{"formula": "HfZrRuZn", "sg": "I4/mmm, no. 139", "xc": "DFT (PBEsol)", "shear modulus (Hill average) [GPa]": 63.69, "Young's modulus (Hill average) [GPa]": 168.0, "elastic constant C11 [GPa]": 260.4, "elastic constant C12 [GPa]": 105.0, "elastic constant C13 [GPa]": 121.0, "elastic constant C33 [GPa]": 188.0}
{"formula": "Ag2TeBr6", "sg": "R-3, no. 148", "xc": "DFT-LDA", "shear modulus (Hill average) [GPa]": 9.51, "Young's modulus (Hill average) [GPa]": 25.22, "elastic constant C11 [GPa]": 42.89, "elastic constant C12 [GPa]": 20.37, "elastic constant C13 [GPa]": 17.10}
{"formula": "Cu6SnSb", "sg": "Fm-3m, no. 225", "xc": "PET-OMat-S (machine-learned potential)", "shear modulus (Hill average) [GPa]": 27.52, "Young's modulus (Hill average) [GPa]": 76.04, "elastic constant C11 [GPa]": 143.5, "elastic constant C12 [GPa]": 88.93, "elastic constant C44 [GPa]": 27.66, "Poisson's ratio (Hill average)": 0.382}
{"formula": "HgBe2ZnS2Se2", "sg": "Cmm2, no. 35", "xc": "MACE-MPA-0 (machine-learned potential)", "shear modulus (Hill average) [GPa]": 31.75, "Young's modulus (Hill average) [GPa]": 82.18, "highest zone-centre vibration of the computed cell [cm⁻¹]": 481.5, "energy of mixing from HgZn3S2Se2 and HgBe3S2Se2 in the Cmm2 structure [meV/atom]": -6.129, "Poisson's ratio (Hill average)": 0.294, "longitudinal speed of sound in a polycrystal [km/s]": 4.580}
{"formula": "HfNb2Mo", "sg": "P4/mmm", "xc": "PET-OMAD-S (machine-learned potential)", "shear modulus (Hill average) [GPa]": 43.14, "Young's modulus (Hill average) [GPa]": 117.5, "elastic constant C11 [GPa]": 241.4, "elastic constant C12 [GPa]": 107.3, "elastic constant C13 [GPa]": 95.51, "elastic constant C33 [GPa]": 204.0}
{"formula": "In3GaAl3As7", "sg": "R3m, no. 160", "xc": "PET-MAD-S 1.6 (machine-learned potential)", "shear modulus (Hill average) [GPa]": 32.43, "Young's modulus (Hill average) [GPa]": 82.83, "elastic constant C11 [GPa]": 110.0, "elastic constant C12 [GPa]": 40.41, "elastic constant C13 [GPa]": 32.99, "elastic constant C33 [GPa]": 124.8}
{"formula": "Pb4S3Se", "sg": "P4/mmm, no. 123", "xc": "DFT (PBEsol)", "shear modulus (Hill average) [GPa]": 31.39, "Young's modulus (Hill average) [GPa]": 79.72, "elastic constant C11 [GPa]": 98.91, "elastic constant C12 [GPa]": 61.99, "elastic constant C13 [GPa]": 14.07, "elastic constant C33 [GPa]": 141.6}
{"formula": "BaSrMgAs2", "sg": "Cmc21, no. 36", "xc": "MACE-MPA-0 (machine-learned potential)", "shear modulus (Hill average) [GPa]": 21.84, "Young's modulus (Hill average) [GPa]": 54.58, "Poisson's ratio (Hill average)": 0.250, "longitudinal speed of sound in a polycrystal [km/s]": 3.894, "transverse speed of sound in a polycrystal [km/s]": 2.250, "elastic Debye temperature [K]": 237.4}
{"formula": "Hf6Al3CN2", "sg": "C2/m", "xc": "PET-OMat-S (machine-learned potential)", "shear modulus (Hill average) [GPa]": 79.09, "Young's modulus (Hill average) [GPa]": 199.2, "highest zone-centre vibration of the computed cell [cm⁻¹]": 623.1, "energy of mixing from Hf2AlN and Hf2AlC in the R-3m structure [meV/atom]": -15.96, "Poisson's ratio (Hill average)": 0.259, "longitudinal speed of sound in a polycrystal [km/s]": 4.878}
{"formula": "ScInCO", "sg": "R-3m, no. 166", "xc": "MACE-MPA-0 (machine-learned potential)", "shear modulus (Hill average) [GPa]": 46.17, "Young's modulus (Hill average) [GPa]": 123.3, "elastic constant C11 [GPa]": 213.9, "elastic constant C12 [GPa]": 84.17, "elastic constant C13 [GPa]": 80.41, "elastic constant C33 [GPa]": 208.3}
{"formula": "Hf2ZrPb3", "sg": "Cmmm, no. 65", "xc": "PET-OMat-S (machine-learned potential)", "shear modulus (Hill average) [GPa]": 26.24, "Young's modulus (Hill average) [GPa]": 71.11, "Poisson's ratio (Hill average)": 0.355, "longitudinal speed of sound in a polycrystal [km/s]": 3.077, "transverse speed of sound in a polycrystal [km/s]": 1.459, "elastic Debye temperature [K]": 169.4}
{"formula": "Ba4Zn2AsP3", "sg": "Cm", "xc": "PET-MAD-S 1.6+D3(BJ) (machine-learned potential)", "shear modulus (Hill average) [GPa]": 20.04, "Young's modulus (Hill average) [GPa]": 52.60, "highest zone-centre vibration of the computed cell [cm⁻¹]": 284.8, "energy of mixing from Ba2ZnAs2 and Ba2ZnP2 in the Ibam structure [meV/atom]": 1.236, "Poisson's ratio (Hill average)": 0.312, "longitudinal speed of sound in a polycrystal [km/s]": 3.840}